{"formula": "Ag2AuMg3", "case": "(101) slab, approximately 9 Å thick, {310} in cubic notation, with copper replacing the outermost silver", "xc": "HSE06", "computed band gap E_g [eV]": 0.00}
{"formula": "V2Ta2C3", "sg": "#12", "case": "(0 0 1) surface, 5.0-Å-thick slab", "xc": "PBEsol", "computed band gap E_g [eV]": 0.00}
{"formula": "ZrNi2Cu", "sg": "I4/mmm", "case": "(100) surface, 3.8 Å film", "xc": "HSE06", "computed band gap E_g [eV]": 0.00}
{"formula": "Sn3Pd2RuMg3", "sg": "#189", "case": "(10-10) surface, 13.1-Å-thick slab", "xc": "r2SCAN+SOC", "computed band gap E_g [eV]": 0.00}
{"formula": "CsO4Br", "sg": "#141", "xc": "HSE06", "computed band gap E_g [eV]": 5.68}
{"formula": "Fe4YbGe2", "sg": "#136", "xc": "HSE03", "computed band gap E_g [eV]": 0.00}
{"formula": "BaSrF2", "case": "(11-20) film, about 9 Å thick (on the ordered crystal's own axes), with Ra for the outermost Ba", "xc": "PBEsol", "computed band gap E_g [eV]": 0.00}
{"formula": "HfSnSSe3", "sg": "Pm", "xc": "LDA", "computed band gap E_g [eV]": 0.00}
{"formula": "BaTeSe2", "sg": "#15", "case": "(0 0 1) surface, 7.2-Å-thick slab", "xc": "PBEsol", "computed band gap E_g [eV]": 0.41}
{"formula": "AlCr2C", "sg": "#166", "case": "(11-20) surface, 8.4-Å-thick slab", "xc": "HSE12s", "computed band gap E_g [eV]": 0.00, "lab value": "bulk AlCr2C (MAX phase): band gap = 0 eV (metallic, no gap)"}
{"formula": "Ga4InP4As", "sg": "#160", "xc": "PBEsol+D3(BJ)", "computed band gap E_g [eV]": 0.98}
{"formula": "MoW2Nb3", "sg": "#99", "case": "(1 1 0) surface, 6.8-Å-thick slab", "xc": "HSE06", "computed band gap E_g [eV]": 0.00}
{"formula": "AlScN2", "sg": "#129", "xc": "HSEsol", "computed band gap E_g [eV]": 1.22}
{"formula": "ScLaC", "sg": "#59", "case": "(0 1 0) surface, 18.3-Å-thick slab", "xc": "HSE06", "computed band gap E_g [eV]": 0.00}
{"formula": "CaBaGe", "sg": "#62", "xc": "HSE06", "computed band gap E_g [eV]": 0.69}
{"formula": "NiNaO2", "sg": "#59", "case": "(0 1 0) surface, 9.0-Å-thick slab", "xc": "HSE06", "computed band gap E_g [eV]": 1.03}